When 1T'-TaTe2 (C2/m) (+1.5% biaxial strain in the (100) plane) is calculated with rev-vdW-DF2, the average DOS within approximately ±0.2 eV of the Fermi level is 0.392 states/eV per atom, the energy relative to the unstrained structure is 2.514 meV per atom and the mean in-plane stress σ$_∥$ (positive = tensile) is 0.987 GPa.
When MgB2GeO6 (R-3) is calculated with HSE, the theoretical E$_g$^dir is 6.835 eV and the median energy of optical excitations is 14.43 eV.
We ran SevenNet-0 (machine-learned potential) on YF3 (P63/mmc) and found that its enthalpy of formation is -4.01 eV per atom. As measured, YF3 (Pnma) has a formation enthalpy of -1718.4 kJ/mol (298 K).
We ran MS0 on AgCdAlTe$_3$ (No. 8) (+1.6% biaxial strain in (001), no Poisson relaxation) and found that its average electron effective mass is 0.10 mₑ.
We ran PET-OMat-S+D3(BJ) (machine-learned potential) on Cs4Ca4AsPSb2 (Aem2) and found that its V/N is 38.5 Å^3/atom.
We ran HSE12 on LiAgC$_2$ (No. 187) ((0001) in-plane biaxial strain of -1.5%) and found that its average electron effective mass is 0.34 mₑ.
We ran r²SCAN on Y$_3$ScGeBiSe$_2$ (No. 6) (lattice parameters set to Y$_3$ScGeBiTe$_2$ values) and found that its average DOS within approximately ±0.2 eV of the Fermi level is 0.330 states/eV per atom.
We ran r2SCAN+D3(BJ) on ordered Hf$_{0.8}$Ti$_{0.2}$S$_{0.2}$Se$_{1.8}$ (No. 156) and found that its V/N is 24.3 Å^3/atom.
We ran GGA-PBEsol on GeCO$_4$ (No. 82) (remark: doubtful) and found that its direction-averaged hole mass m$_h$ (harmonic mean) is 3.986 mₑ.
When Ni3S (C2/m) is calculated with GGA-PBEsol, the V/N is 11.4 Å^3/atom.
We ran GGA-PBEsol on SnIn2Se2Te2 (I-4m2) and found that its average DOS within approximately ±0.2 eV of the Fermi level is 0.305 states/eV per atom.
We ran HSE on Pb5HgS6 (C2/m) (-1.6% biaxial strain in the (001) plane) and found that its theoretical E$_g$^dir is 1.381 eV, its energy relative to the unstrained structure is 3.307 meV per atom and its mean in-plane stress σ$_∥$ (positive = tensile) is -1.254 GPa.
We ran BEEF-vdW on KClF$_6$ (No. 166) and found that its theoretical band gap E$_g$ is 2.97 eV.
When Cu2CdGeS4 (Ama2) is calculated with r²SCAN, the enthalpy of formation is -0.42 eV per atom.
We ran MACE-MPA-0 (machine-learned potential) on GaB$_4$P$_4$Sb (No. 44) and found that its Hill shear modulus is 55.72 GPa, its Young's modulus (Voigt–Reuss–Hill average) is 145.0 GPa, its Poisson's ratio ν$_H$ in the Hill approximation is 0.301, its calculated Vickers hardness (empirical relation) is 8.414 GPa, its longitudinal acoustic velocity (polycrystalline average) is 6.894 km s⁻¹ and its polycrystalline transverse sound velocity is 3.675 km s⁻¹.
We ran GGA-PBEsol on ordered Ga$_{0.8}$Al$_{0.2}$P (No. 160) and found that its direction-averaged hole mass m$_h$ (harmonic mean) is 0.231 mₑ.